| compound | space group | system | theory | remark | result |
|---|---|---|---|---|---|
| Ba4SbTe2Cl | I4/mmm | - | DFT-LDA | - | m$_{h}$* (harmonic average over directions) 0.298 m_0 |
| Al1 As2 In2 N1 | P3m1 | on the lattice of In2AlNSb2 | rSCAN | - | density of states within about 0.2 eV of the Fermi energy 0.117 states/eV per atom |
| zinc-blende InN | - | - | r2SCAN meta-GGA | - | Voigt–Reuss–Hill shear modulus 55.40 GPa; E$_{VRH}$ 146.8 GPa; elastic tensor component C$_{11}$ 178.3 GPa; elastic tensor component C$_{12}$ 119.9 GPa; elastic tensor component C$_{44}$ 84.86 GPa; Poisson's ratio from the Hill-averaged bulk and shear moduli 0.325 |
| Nb1 Ta2 W3 | P$\bar{3}$m1 | - | r2SCAN meta-GGA | - | density ρ 16.61 g/cm^3; average distance from each atom to its closest neighbor 2.762 Å; a-axis lattice constant 4.567 Å; unit-cell edge length c 5.569 Å; average distance from the Nb site to its 8 nearest neighbors 2.794 Å |
| Al4 Cu1 Pt1 | R$\bar{3}$m | - | HSE06 hybrid DFT | - | average volume per atom 16.6 A^3/atom |
| Hf1 Pt1 S6 V1 | P3m1 | - | r²SCAN+rVV10 | without LO-TO splitting | top zone-centre optical mode 351 1/cm |
| Ge1 Ni2 Sc2 | Immm | - | HSE03 | - | softest optical mode frequency at q = 0 (negative if unstable) 120.1 1/cm |
| Fe2Pd2Al | R-3m | - | PET-OMat-S (machine-learned potential) | - | softest optical mode frequency at q = 0 (negative if unstable) 146.3 1/cm |
| NiAuIn | Imma | - | HISS+SOC | - | softest optical mode frequency at q = 0 (negative if unstable) 28.58 1/cm |
| Li1 O2 Y1 | R$\bar{3}$m | - | r2SCAN meta-GGA | - | m$_{h}$* (harmonic average over directions) 1.388 m_0; median photon energy of the optical transitions 9.265 eV |
| ordered Cd$_{0.4}$Mg$_{0.6}$S$_{0.4}$Te$_{0.6}$ | R3m | - | HLE17 | - | m$_{h}$* (harmonic average over directions) 0.485 m_0 |
| HfZrS3Se | Pm | -2% uniaxial strain along [001] | rVV10 | - | calculated min. direct gap 0.848 eV |